First-principles data

FeSi-type MnSi, +2.25% biaxial strain in (001), no Poisson relaxation; r2SCAN meta-GGA; near-Fermi-level density of states (DOS, window half-width ≈ 0.2 eV) 0.306 states/eV per atom; spin polarisation near the Fermi level -45.34 %; largest atomic spin magnetic moment 2.337 μB; energy relative to the unstrained structure 15.73 meV atom⁻¹; average in-plane normal stress (+ tensile, − compressive) 8.830 GPa; vs experiment: unstrained MnSi (cubic B20, P213): ordered moment = 0.4 μB (for Mn, helimagnetic ordered state)
InNiRhSc [F-43m]; HSEsol; near-Fermi-level density of states (DOS, window half-width ≈ 0.2 eV) 0.570 states/eV per atom; Fermi-surface average of v_F 5.327 10⁵ m/s
C2HfSi2V3 [P3m1]; r2SCAN meta-GGA; near-Fermi-level density of states (DOS, window half-width ≈ 0.2 eV) 0.485 states/eV per atom
Al4CuNi5 [P4/mmm]; HSEsol; near-Fermi-level density of states (DOS, window half-width ≈ 0.2 eV) 0.308 states/eV per atom
AlV2 [I4/mmm]; GGA-PBEsol; near-Fermi-level density of states (DOS, window half-width ≈ 0.2 eV) 0.899 states/eV per atom; Fermi-surface average of v_F 2.880 10⁵ m/s; Hill-averaged shear modulus G_H 97.50 GPa; Young's modulus (Voigt–Reuss–Hill average) 243.0 GPa; elastic constant C11 253.9 GPa; elastic constant C12 138.7 GPa
Mn3Pt [P63/mmc], on the lattice of Mn3Pb; GGA-PBEsol (remark: doubtful: the cells may be in different spin or electronic states, so their differences needn't come from the stated change); near-Fermi-level density of states (DOS, window half-width ≈ 0.2 eV) 1.292 states/eV per atom; spin polarisation near the Fermi level -3.81 %
CuSr [R-3m], -3% strain applied along the [0001] axis; r2SCAN meta-GGA; near-Fermi-level density of states (DOS, window half-width ≈ 0.2 eV) 0.538 states/eV per atom; Fermi-surface average of v_F 5.098 10⁵ m/s; energy relative to the unstrained structure 3.163 meV atom⁻¹; uniaxial stress σ (positive in tension) -1.052 GPa
AuPtSi2Sr [I-4m2], lattice fixed to that of SrAuCuSi2; GGA-PBEsol; near-Fermi-level density of states (DOS, window half-width ≈ 0.2 eV) 0.480 states/eV per atom; polarization-averaged intraband plasma energy 5.159 eV; in-plane Drude plasma frequency 5.174 eV; c-axis Drude plasma frequency 5.129 eV; direction-averaged ρλ 13.13 10⁻¹⁶ Ω m²; basal-plane ρλ 13.02 10⁻¹⁶ Ω m²
SrYAl4 [F-43m], -0.5% biaxial strain in the (110) plane; OFR2; near-Fermi-level density of states (DOS, window half-width ≈ 0.2 eV) 0.568 states/eV per atom; energy relative to the unstrained structure 0.624 meV atom⁻¹; average in-plane normal stress (+ tensile, − compressive) -0.761 GPa
AuIn2Ir [Pmmm]; r2SCAN meta-GGA; near-Fermi-level density of states (DOS, window half-width ≈ 0.2 eV) 0.361 states/eV per atom; Fermi-surface average of v_F 8.069 10⁵ m/s; polarization-averaged intraband plasma energy 6.382 eV; direction-averaged ρλ 11.45 10⁻¹⁶ Ω m²
Cu3HfS4 [I-42m], lattice fixed to that of TiCu3S4; r²SCAN+SOC; near-Fermi-level density of states (DOS, window half-width ≈ 0.2 eV) 1.018 states/eV per atom
CaMn2Sn2 [I4/mmm]; PBEsol+SOC; near-Fermi-level density of states (DOS, window half-width ≈ 0.2 eV) 0.595 states/eV per atom; largest atomic spin magnetic moment 3.272 μB; largest single-atom μ_orb (magnitude) 0.025 μB
CMoO2Ta2 [Pm]; vdW-DF3-opt1; near-Fermi-level density of states (DOS, window half-width ≈ 0.2 eV) 0.513 states/eV per atom
Co2Ge2Y [I4/mmm]; WC; near-Fermi-level density of states (DOS, window half-width ≈ 0.2 eV) 0.664 states/eV per atom
Zr2ZnGa [P4/mmm]; DFT-LDA; near-Fermi-level density of states (DOS, window half-width ≈ 0.2 eV) 0.793 states/eV per atom; Fermi-surface average of v_F 3.386 10⁵ m/s
Bi2Mn2Sr [P-3m1]; SCAN (remark: not the ground state); near-Fermi-level density of states (DOS, window half-width ≈ 0.2 eV) 0.274 states/eV per atom; spin polarisation near the Fermi level -66.53 %; largest atomic spin magnetic moment 4.435 μB
IrPd [P-6m2]; DFT-LDA; near-Fermi-level density of states (DOS, window half-width ≈ 0.2 eV) 1.626 states/eV per atom; Fermi-surface average of v_F 3.080 10⁵ m/s
N2SSnY4 [P-6m2]; GGA-PBEsol; near-Fermi-level density of states (DOS, window half-width ≈ 0.2 eV) 0.306 states/eV per atom; Hill-averaged shear modulus G_H 72.04 GPa; Young's modulus (Voigt–Reuss–Hill average) 178.1 GPa; elastic constant C11 201.1 GPa; elastic constant C12 63.22 GPa; elastic constant C13 66.70 GPa
AgCoTe4 [P2/m], under 1 GPa; BEEF-vdW; near-Fermi-level density of states (DOS, window half-width ≈ 0.2 eV) 0.592 states/eV per atom
InPd [P6_3/mmc], lattice fixed to that of InCu; optB88-vdW; near-Fermi-level density of states (DOS, window half-width ≈ 0.2 eV) 0.346 states/eV per atom; Fermi-surface average of v_F 9.108 10⁵ m/s
Ba2AlSi3 [Imm2], on the lattice of Ca2AlSi3; r2SCAN meta-GGA; near-Fermi-level density of states (DOS, window half-width ≈ 0.2 eV) 0.423 states/eV per atom; polarization-averaged intraband plasma energy 2.987 eV; direction-averaged ρλ 25.82 10⁻¹⁶ Ω m²
Bi2In2S [R-3m]; GGA-PBEsol; near-Fermi-level density of states (DOS, window half-width ≈ 0.2 eV) 0.450 states/eV per atom
AlYSn2 [I4/mmm], on the lattice of MgYSn2; MS-PBEl; near-Fermi-level density of states (DOS, window half-width ≈ 0.2 eV) 0.440 states/eV per atom; Fermi-surface average of v_F 7.829 10⁵ m/s
MoCr7 [I4/mmm], +1% biaxial strain in the (001) plane; GGA-PBEsol; near-Fermi-level density of states (DOS, window half-width ≈ 0.2 eV) 0.735 states/eV per atom; energy relative to the unstrained structure 4.168 meV atom⁻¹; average in-plane normal stress (+ tensile, − compressive) 5.554 GPa
OSbTe [I4/mmm]; r²SCAN+D3(BJ)-ATM; near-Fermi-level density of states (DOS, window half-width ≈ 0.2 eV) 0.144 states/eV per atom
AlCo2NiPt2 [P4mm]; HSE06 hybrid DFT; near-Fermi-level density of states (DOS, window half-width ≈ 0.2 eV) 0.320 states/eV per atom; spin polarisation near the Fermi level -4.18 %; largest atomic spin magnetic moment 2.376 μB
TiTaCu [P4/nmm]; HSE06 hybrid DFT; near-Fermi-level density of states (DOS, window half-width ≈ 0.2 eV) 0.728 states/eV per atom
Al4BaCaPd2 [Amm2]; GGA-PBEsol; near-Fermi-level density of states (DOS, window half-width ≈ 0.2 eV) 0.397 states/eV per atom; Hill-averaged shear modulus G_H 32.21 GPa; Young's modulus (Voigt–Reuss–Hill average) 80.55 GPa; VRH Poisson's ratio 0.250; longitudinal acoustic velocity (polycrystalline average) 4.506 km s⁻¹; transverse sound velocity v_t of the polycrystalline aggregate 2.600 km s⁻¹
Ag5Sn [P-62m], (0001) biaxial strain, ε = +1%; vdW-DF-cx; near-Fermi-level density of states (DOS, window half-width ≈ 0.2 eV) 0.322 states/eV per atom
BPdTi [P-3m1]; DFT-LDA; near-Fermi-level density of states (DOS, window half-width ≈ 0.2 eV) 0.393 states/eV per atom
GaGe2LaTi [I-4m2]; r2SCAN meta-GGA (remark: doubtful: the average over energy may be far from the value at the Fermi level itself, and can even change the other way); near-Fermi-level density of states (DOS, window half-width ≈ 0.2 eV) 0.696 states/eV per atom
NbAuAl [I4mm]; WC; near-Fermi-level density of states (DOS, window half-width ≈ 0.2 eV) 0.573 states/eV per atom; Fermi-surface average of v_F 3.827 10⁵ m/s